Simulation summary

At the rev-vdW-DF2 level, the reaction Ta(NH3)F3* → Ta(NH2)F3* + H* on N-terminated ε-TaN(10-11) shows a nitrogen-hydrogen distance in the activated complex (bond being broken) of 1.41 Å, a magnitude of the imaginary frequency at the transition state in the rigid-slab approximation of 1358 cm⁻¹, a net QTAIM charge on the adsorbate in the transition state of -0.15 e and a ΔE$_{ZPE}$‡ for the forward reaction of -0.22 eV.
According to rev-vdW-DF2, the reaction N2H4* → NH2NH* + H* on Ru(0001) precovered with 0.6 cymene per nm² (1.59 nm² cell, cymene: p-cymene) has a nitrogen-hydrogen distance in the activated complex (bond being broken) of 1.50 Å, a magnitude of the imaginary frequency at the transition state in the rigid-slab approximation of 1239 cm⁻¹, a net QTAIM charge on the adsorbate in the transition state of -0.19 e and a ΔE$_{ZPE}$‡ for the forward reaction of -0.26 eV.
According to rev-vdW-DF2, the reaction N(CH3)2* + N2H4* → HN(CH3)2* + NH2NH* on Mo/N-terminated β-Mo2N(001) has a nitrogen-hydrogen distance in the activated complex (bond being broken) of 1.20 Å, a length of the forming N-H bond in the transition state of 1.44 Å, a magnitude of the imaginary frequency at the transition state in the rigid-slab approximation of 504 cm⁻¹ and a net QTAIM charge on the adsorbate in the transition state of -0.49 e.
According to rev-vdW-DF2, Ti(NH$_2$)I$_3$* → Ti(HI)(NH)I$_2$* on N/Ti-terminated TiN(100) has a nitrogen-hydrogen distance in the activated complex (bond being broken) of 2.26 Å, a length of the forming I-H bond in the transition state of 1.67 Å, a magnitude of the imaginary frequency at the transition state in the rigid-slab approximation of 497 cm⁻¹, a net QTAIM charge on the adsorbate in the transition state of -0.52 e and a ΔE$_{ZPE}$‡ for the forward reaction of -0.21 eV.
According to rev-vdW-DF2, N$_2$H$_4$* dissociation to NH$_2$NH* + H* on NH/Ir(111) with 3.9 NH species/nm² (periodic surface cell of 1.03 square nanometres) (remark: the layer has a lower arrangement that the search missed; the search may have missed a lower arrangement of the layer) has a nitrogen-hydrogen distance in the activated complex (bond being broken) of 1.44 Å, a magnitude of the imaginary frequency at the transition state in the rigid-slab approximation of 1143 cm⁻¹, a net QTAIM charge on the adsorbate in the transition state of 0.01 e and a ΔE$_{ZPE}$‡ for the forward reaction of -0.20 eV.